* Ba2Au4Sn2SeS5Te2 (P1): HLE16 orientationally averaged effective hole mass (harmonic average) 0.767 m_e
* RbKMg2BiSb (Aem2, #39): evGW0@PBEsol calculated band gap 1.10 eV
* La4PtPS2 (P2/m): PET-OMat-S (machine-learned potential) minimum optical phonon frequency ω_min at the Γ point (imaginary modes negative) 64.03 1/cm
* BaIrF6 (barium hexafluoroiridate(IV)) (R-3m, #166), uniaxial [11-20] strain of +3%: AM05 magnetic moment 0.12 μ_B/atom
* HfZrMoTe6 (P3m1, #156): LDA electronic DOS in a window of about ±0.2 eV centered on the Fermi energy 0.433 states/eV per atom
* Ta3Ni4 (I4/mmm, #139), uniaxial [100] strain of -2%: MACE-MPA-0 (machine-learned potential) strain energy per atom 1.905 meV/atom, uniaxial stress σ (positive in tension) -2.146 GPa
* Hf4C2AsSe (P-6m2, #187), (0001) biaxial strain, ε = -1.5%: SevenNet-0 (machine-learned potential) strain energy per atom 5.410 meV/atom, mean in-plane stress σ∥ (positive = tensile) -3.651 GPa
* Mg2Sn4Se5Te (P3m1): PET-OMAD-S (machine-learned potential) K0 51 GPa
* Hf3Mo2C2N3 (R3m, #160): HSE06 (remark: doubtful: it includes the strain energy of another functional's geometry) formation energy -0.92 eV/atom
* CuTi4Al5 (P4/mmm, #123), +1.5% [001]/[110] shear strain: PBEsol electronic DOS in a window of about ±0.2 eV centered on the Fermi energy 0.742 states/eV per atom, strain energy per atom 1.262 meV/atom, tangential stress 1.774 GPa
* TaTiNbW4Cr (Cm, #8): r²SCAN+rVV10 volume 15.7 Å³/atom
* MoIr5Si4 (P4/mmm, #123): r2SCAN volume 13.4 Å³/atom